Simulation summary

## Ti$_{2}$Nb$_{2}$C$_{3}$ in I4/mmm
GGA-PBEsol results
remark: without LO-TO splitting
maximum zone-center phonon frequency (no LO-TO splitting): 762 cm^-1

## SrCu2O3 in Cmmm
CHGNet 0.3.0 (machine-learned potential) results
remark: without LO-TO splitting
maximum zone-center phonon frequency (no LO-TO splitting): 500 cm^-1

## RbGaPH in P3m1
GGA-PBEsol results
remark: without LO-TO splitting
maximum zone-center phonon frequency (no LO-TO splitting): 1601 cm^-1

## Al$_{4}$N$_{3}$P in P3m1, at 12 GPa
MACE-MPA-0 (machine-learned potential) results
remark: without LO-TO splitting
maximum zone-center phonon frequency (no LO-TO splitting): 789 cm^-1

## NbTaSi$_{2}$C$_{4}$ in P3m1, -2.4% uniaxial strain along [11-20]
r²SCAN results
remark: without LO-TO splitting
maximum zone-center phonon frequency (no LO-TO splitting): 737 cm^-1

## chalcopyrite zinc tin nitride, +1% biaxial strain in the (001) plane
r²SCAN results
remark: without LO-TO splitting
maximum zone-center phonon frequency (no LO-TO splitting): 654 cm^-1

## alpha-tin monosulfide, -0.75% uniaxial strain along [010]
GGA-PBEsol results
remark: without LO-TO splitting
maximum zone-center phonon frequency (no LO-TO splitting): 275 cm^-1

## Ge$_{3}$Ga$_{3}$Sb$_{3}$SeS$_{2}$ in P31m, +2% uniaxial strain along [11-20]
r2SCAN+D3(BJ) results
remark: without LO-TO splitting
maximum zone-center phonon frequency (no LO-TO splitting): 298 cm^-1